According to r2SCAN+rVV10, the reaction C2H3O2* → C2H3O* + O* at a full inhibitor layer of acetic acid (bound by AcOH → C2H3O2* + ½ H2; 5.2 per nm²) on distorted bare cubic TaN(100) surface (supercell area of 1.54 nm²) (remark: a structure isn't fully relaxed; the ideal slab's distortion is peculiar to this cell) has a dTS(C–O) of the bond cleaved in the reaction of 1.89 Å and a lower limit of the transition-state imaginary frequency of 341 cm^-1. According to r2SCAN+rVV10, the reaction C2H5* + H2O → C2H6O + H* at a full inhibitor layer of iodoethane (bound by EtI → C2H5* + I*; 1.7 per nm²) on a-HfO2 with an OH site density of 6.7 sites/nm² (supercell area of 1.19 nm²) (remark: one patch of a glass that a learned potential made) has a dTS(C–O) of the bond formed in the reaction of 1.96 Å, a H-O distance at the transition state (a bond that the reaction forms, shorter of two) of 1.75 Å, a H-O distance at the transition state (a bond that the reaction forms, longer of two) of 3.59 Å, a shorter of the two scissile oxygen–hydrogen bond distances at the transition state of 0.97 Å, a longer of the two scissile O–H bond lengths in the TS geometry of 0.99 Å and a dTS(C–O) of the bond cleaved in the reaction of 2.07 Å.